Simulation summary

## Ti<sub>2</sub>ZrHfSi<sub>4</sub> (space group Pm, No. 6)
MACE-MPA-0 (machine-learned potential) results
E<sub>form</sub>: -0.80 eV per atom

## Mn<sub>2</sub>Sr<sub>2</sub>O<sub>5</sub> (space group P4/mmm, No. 123), P4/mmm starting geometry
LDA results
remark: not the ground state; doubtful: it includes the strain energy of another functional's geometry
E<sub>form</sub>: -2.72 eV per atom